{"formula": "MoO2Cl2 on an otherwise clean Ir(111) surface", "case": "intact molecule, surface coverage 0.98 nm^-2", "xc": "r2SCAN+rVV10", "remark": "partly dissociated, with a bond stretched by over 18%; at best metastable, as a reacted form is lower in r2SCAN+rVV10", "shortest Mo_ads–Ir_surf bond distance [Å]": 2.45, "shortest Cl_ads–Ir_surf bond distance [Å]": 2.38, "shortest O_ads–Ir_surf bond distance [Å]": 2.06, "maximum change in Mo–Cl bond length upon adsorption [Å]": 0.475, "maximum change in Mo–O bond length upon adsorption [Å]": 0.128}